Compound  Case  Functional  Remark  Average E_ads at 4.4 adsorbates/nm², negative for exothermic adsorption [eV]
adsorbed layer of ethylbenzene (PhEt) molecules on the (10-15) face of Ru  1.35 nm² cell, PhEt: ethylbenzene  RPBE//rev-vdW-DF2  not checked against measurements; a forced packing, past saturation  1.74